First-principles data

An O atom (bonded to 1 Ga and 3 Zn; 3.00 Å from the defect) at an O vacancy holding two H (charge +2; as one H on metal and a hydroxyl; the missing O was bonded to 1 In, 1 Ga and 2 Zn; nearest metals Zn at 1.8 Å, Zn at 2.0 Å, Ga at 2.2 Å, In at 2.9 Å and Zn at 3.3 Å) in amorphous In-Ga-Zn-O (In:Ga:Zn = 2:1:2) was studied in DFT (r2SCAN) (remark: such values missed their lab check; a learned potential made the glass), where its NQCC C_Q for ¹⁷O equals 2.54 MHz and its EFG asymmetry parameter η equals 0.82.
Within DFT (r2SCAN), an O atom (bonded to 3 In and 1 Ga; 3.00 Å from the defect) at interstitial H (charge +1; as a hydroxyl; nearest metals In at 2.5 Å, In at 2.7 Å, In at 2.7 Å, In at 2.7 Å and Zn at 2.7 Å) in amorphous In-Ga-Zn-O (In:Ga:Zn = 2:2:1) (remark: such values missed their lab check; a learned potential made the glass; includes a lasting rearrangement of the glass) is found to have a NQCC C_Q for ¹⁷O of -0.59 MHz and an EFG asymmetry parameter η of 0.57.